DFT results

| Crystal | Space group | Theory | Result | experimental value |
|---|---|---|---|---|
| FeSi2 | C2/m | DFT-r2SCAN | density 5.15 g/cm³; energy above competing phases 136 meV/atom; cohesive energy 4.81 eV/atom; states at Fermi level 0.33 per eV per atom | FeSi2 (Cmce): density 4.75 g/cm³ (pycnometry) |
| Tb2Ni2Cd3 | Cmmm | DFT-r2SCAN | density 8.91 g/cm³; energy above competing phases 26 meV/atom; states at Fermi level 0.54 per eV per atom | - |
| vacancy-ordered double perovskite Rb2PtBr6 | Fm-3m | r2SCAN+rVV10 | density 5.07 g/cm³; energy above competing phases -129 meV/atom; cohesive energy 3.04 eV/atom | - |
| Na3TbICl5 | P3c1 | r2SCAN+rVV10 | density 3.28 g/cm³; energy above competing phases 41 meV/atom | - |
| ZrNiSi | Pnma | DFT-r2SCAN | density 6.63 g/cm³; cohesive energy 5.94 eV/atom; states at Fermi level 0.158 per eV per atom | - |
| K3W2Co4As6 | I-4m2 | DFT-r2SCAN | density 6.32 g/cm³; energy above competing phases 56 meV/atom; cohesive energy 3.94 eV/atom; states at Fermi level 0.37 per eV per atom | - |
| YAuSb | F-43m | r2SCAN+rVV10 | density 8.84 g/cm³; energy above competing phases 205 meV/atom; cohesive energy 4.45 eV/atom; states at Fermi level 0.67 per eV per atom | - |
| Ca3Mg | Pm-3m | DFT-PBE | density 1.65 g/cm³; cohesive energy 1.82 eV/atom; states at Fermi level 1.32 per eV per atom | - |